Computed values

compound; symmetry; case; functional; remark; result; measured
LaRh₄Si₄Y; P4/mmm; neutral antisite Rh on the La sublattice, calculated in a cell of 40 atoms; r2SCAN+SOC; -; electronic density of states near the Fermi level (within about 0.4 eV) 0.411 states/eV per atom; -
Co2Ag3Cu3; R-3m; Ni substituting for Cu (next to 6 Co and 6 Cu), 8.33% Ni; DFT (PBEsol); doubtful: differences from other cells or methods may come from unequal k-meshes, smearings or other settings; net magnetic moment of the simulation cell (spin only) 13.87 μ_B; -
PtTe; R3̄m; Ca incorporated on the Pt sublattice, 7.14% Ca-doped; HISS; -; electronic density of states near the Fermi level (within about 0.4 eV) 0.402 states/eV per atom; -
HfNi₃Zr; Cmc2₁; -; N12; -; volume 14.8 Å3/atom; -
ZnRhF6; R-3; (10-10) surface, 5.8 Å film; r2SCAN meta-GGA; -; calculated electronic band gap 0.51 eV; -
stibnite S₃Sb₂; Pnma; isolated sheet, 2-layer-thick film; DFT-LDA; -; calculated min. direct gap 1.139 eV; bulk S3Sb2 (Pnma): smallest direct gap 1.72 eV (single crystal, direct, optical absorption)
stannite CdCu₂S₄Sn; I4̄2m; Te incorporated on the Sn sublattice, substituted fraction x = 1/4; HSE06 hybrid DFT; -; "calculated max. energy gap near EF 1.123 eV; calculated gap between the highest occupied and lowest unoccupied levels 1.123 eV"; undoped CdCu2S4Sn (tetragonal, I-42m): band gap 1.38 eV
chalcopyrite AgAlS₂; -; Ge incorporated on the S sublattice, substituted fraction x = 1/16; DD-RSH-CAM; doubtful; calculated max. energy gap near EF 1.576 eV; undoped AgAlS2 (chalcopyrite, I-42d): band gap 3.13 eV
AuGa₅Te₈; P4̄2m; neutral antisite Ga on the Te sublattice (next to 1 Au and 2 Ga), pure-element reservoirs, 28-atom supercell; DFT (PBEsol); -; E_f 1.26 eV; -
HfN₂Zn; I4̄2d; C incorporated on the N sublattice, substituted fraction x = 1/16; TM; -; "net magnetic moment of the simulation cell (spin only) 0.999 μ_B; largest local magnetic moment (spin contribution) 0.282 μ_B"; -
F₆GeSr; Fm3̄m; -; r2SCAN-L; doubtful: it includes the strain energy of another functional's geometry; formation energy from the elements -3.12 eV/atom; -
CrO₄U; P2₁/c; (001) facet, 10.7 Å thick film; PBEsol+SOC; -; electron affinity χ 3.46 eV; -